At the PET-OMat-S (machine-learned potential) level, fcc Cu ([110] axis strained by +2%, remaining dimensions unchanged) shows a strain energy of 3.134 meV atom⁻¹ and a uniaxial tensile stress (negative in compression) of 4.079 GPa. At the GW (G0W0 from PBEsol) level, F (No. 176) (at p = 4 GPa) shows a calculated Eg^dir of 9.804 eV. At the MACE-MPA-0 (machine-learned potential) level, V2Pt3 (No. 139) shows a c44 of 79.06 GPa, a polycrystalline Poisson's ratio ν (Hill average) of 0.332, a longitudinal sound speed in the polycrystalline material of 4.748 km/s, an aggregate shear-wave velocity VS of 2.382 km/s and an elastic-constant Debye temperature TD of 325.7 K. At the r2SCAN+D3(BJ)-ATM level, ordered Mg0.25Cd0.25Zn0.5Se (No. 121) shows a cell volume per atom of 25 Å³/atom. At the HSE06 level, TaAg2In (No. 10) shows a lowest zone-centre optic mode frequency (negative when imaginary) of 14.52 1/cm. According to WC, Hf2Nb2CN3 (No. 164) has a formation energy from the elements of -1.5 eV per atom. At the GGA-PBEsol level, CdIn4P4Se (No. 160) shows a cell volume per atom of 26 Å³/atom. At the r²SCAN level, ordered Cd0.75Zn0.25S0.75Se0.25 (No. 156) shows a cell volume per atom of 25 Å³/atom. At the SCAN level, NaLi2YAs2 (P-3m1) shows a cell volume per atom of 19 Å³/atom. According to GGA-PBEsol, Ba2YZrO6 (No. 12) ((001) in-plane biaxial strain of +1.2%) has a calculated E_gap of 0.0 eV. According to r2SCAN+SOC, Cu2In4SbPTe4 (No. 21) (remark: doubtful: the gap is so narrow that the bands may be crossed or inverted) has a calculated Eg^dir of 0.084 eV. At the PET-OMAD-S (machine-learned potential) level, La2PtPb3 (No. 44) shows a lowest zone-centre optic mode frequency (negative when imaginary) of 24.20 1/cm. According to OFR2, AgIn3P2Se2 (No. 115) has a formation energy from the elements of -0.4 eV per atom. At the MACE-MPA-0 (machine-learned potential) level, CaRuO4 (No. 88) (remark: without LO-TO splitting) shows a highest-frequency Γ mode without LO–TO splitting of 762 1/cm. According to GGA-PBEsol, BaZnCd (No. 12) (constrained to the BaZnIn lattice) has an average nearest-neighbour interatomic distance of 2.956 Å and an average Cd-site bond length (4 nearest neighbors) of 2.949 Å. According to PET-OMAD-S (machine-learned potential), Mg2Hg4SeS5 (No. 8) has a G_Hill of 14.24 GPa, an E_VRH of 39.37 GPa, a frequency of the highest optical mode at Γ in the computed cell of 342.1 1/cm, an alloy formation enthalpy from the Cmc21 parent compounds MgHg2S3 and MgHg2Se3 of 7.262 meV atom⁻¹, a polycrystalline Poisson's ratio ν (Hill average) of 0.382 and a longitudinal sound speed in the polycrystalline material of 3.509 km/s.